Calculated properties

DFT (r2SCAN) run on Sc6AsP2Te3 [C2/m] finished: mean interband ε2 from 800 to 2500 nm = 4.2
r2SCAN+rVV10 run on Bi4Ag3CaBa2 [P-4m2] finished: mean interband ε2 from 800 to 2500 nm = 8.0
DFT (r2SCAN) run on Mn2VTa [P4/mmm] finished: mean interband ε2 from 800 to 2500 nm = 24
DFT (r2SCAN) run on CuPtLa [P63/mmc] finished: mean interband ε2 from 800 to 2500 nm = 32
DFT (r2SCAN) run on Ga2ZnRh2 [P4/mbm] finished: mean interband ε2 from 800 to 2500 nm = 19
DFT (r2SCAN) run on Ti2Ru3Ga [P-3m1] finished: mean interband ε2 from 800 to 2500 nm = 19
DFT (r2SCAN) run on Sc3CNS [P-3m1] finished: mean interband ε2 from 800 to 2500 nm = 7.8
DFT (r2SCAN) run on Mn3ScC2 [Amm2] finished: mean interband ε2 from 800 to 2500 nm = 23
DFT (r2SCAN) run on IrFeZr2 [P4/mmm] finished: mean interband ε2 from 800 to 2500 nm = 36
r2SCAN+rVV10 run on Bi2PdBa2 [C2/m] finished: mean interband ε2 from 800 to 2500 nm = 14
DFT (r2SCAN) run on Zr2B3 [Cmcm] finished: mean interband ε2 from 800 to 2500 nm = 26
DFT (r2SCAN) run on Ti4AuC3 [P63/mmc] finished: mean interband ε2 from 800 to 2500 nm = 43
DFT (r2SCAN) run on Au6Mg [P4/mmm] finished: mean interband ε2 from 800 to 2500 nm = 28
DFT (r2SCAN) run on Pt4Nd3 [R-3] finished: mean interband ε2 from 800 to 2500 nm = 35
DFT (r2SCAN) run on TiMn5Al4 [P4/mmm] finished: mean interband ε2 from 800 to 2500 nm = 25
DFT (r2SCAN) run on Ru2DySiC [Cmcm] finished: mean interband ε2 from 800 to 2500 nm = 30
r2SCAN+rVV10 run on BaAg2InTe4 [I-42m] finished: mean interband ε2 from 800 to 2500 nm = 2.6
DFT (r2SCAN) run on NiCa2SrBa [P4/mmm] finished: mean interband ε2 from 800 to 2500 nm = 28
DFT (r2SCAN) run on AuAgPtY [F-43m] finished: mean interband ε2 from 800 to 2500 nm = 52
DFT (r2SCAN) run on Ta3Mn4Ga [P4/mmm] finished: mean interband ε2 from 800 to 2500 nm = 31
DFT (r2SCAN) run on SnRhPr [P-62m] finished: mean interband ε2 from 800 to 2500 nm = 25
r2SCAN+rVV10 run on GaY3Te2 [Immm] finished: mean interband ε2 from 800 to 2500 nm = 18
DFT (r2SCAN) run on Sr2Pd6BiSb [C2/m] finished: mean interband ε2 from 800 to 2500 nm = 22
DFT (r2SCAN) run on Hf2CoAs2 [P63/mmc] finished: mean interband ε2 from 800 to 2500 nm = 29
r2SCAN+U run on Mn4SrF12 [Im-3m] finished: mean interband ε2 from 800 to 2500 nm = 2.5
DFT (r2SCAN) run on NbRhIrPt [Pmmm] finished: mean interband ε2 from 800 to 2500 nm = 34
DFT (r2SCAN) run on Cu2Ir2Y3Si4 [Immm] finished: mean interband ε2 from 800 to 2500 nm = 22
DFT (r2SCAN) run on Pd2PtCu2Au2 [C2/m] finished: mean interband ε2 from 800 to 2500 nm = 53
DFT (r2SCAN) run on Ta3AsS3 [P63/m] finished: mean interband ε2 from 800 to 2500 nm = 16
DFT (r2SCAN) run on beta-TiFeH [Pmma] finished: mean interband ε2 from 800 to 2500 nm = 29
r2SCAN+rVV10 run on Pa6P2Te3S [C2/m] finished: mean interband ε2 from 800 to 2500 nm = 29
DFT (r2SCAN) run on Au7PdBa2 [P-4m2] finished: mean interband ε2 from 800 to 2500 nm = 34